First-principles data

exchange reaction InF3(g) + AlH(CH3)2(g) → InHF2(g) + Al(CH3)2F(g) | ωB97X-D3(BJ) | In-F distance (reacting bond in the first reactant): 1.92 Å | In-F Mayer bond order (reacting bond in the first reactant): 0.91 | Hirshfeld charge on the In in the first reactant: 0.99 e | Al-H distance (reacting bond in the second reactant): 1.59 Å | Al-H Mayer bond order (reacting bond in the second reactant): 0.94 | Hirshfeld charge on the Al in the second reactant: 0.55 e
gaseous InF3(OMe2), name: (dimethyl ether)trifluoroindium | ωB97X-D3(BJ) | In-F distance (center to ligand): 1.942 Å | In-O distance: 2.206 Å | smallest F-In-F angle: 116 degrees | largest F-In-F angle: 123 degrees | smallest F-In-O angle: 94 degrees | largest F-In-O angle: 99 degrees
gaseous InFI2⁻, doublet, anion of: fluorodiiodoindium | ωB97X-D3(BJ) | In-F distance: 2.015 Å | In-I distance (center to ligand): 2.754 Å | F-In-I angle: 106 degrees | I-In-I angle: 110 degrees
gaseous InFCl2⁺, doublet, cation of: dichlorofluoroindium | ωB97X-D3(BJ) | In-F distance: 1.868 Å | In-Cl distance (center to ligand): 2.343 Å | Cl-In-Cl angle: 71 degrees | smallest Cl-In-F angle: 144 degrees | largest Cl-In-F angle: 145 degrees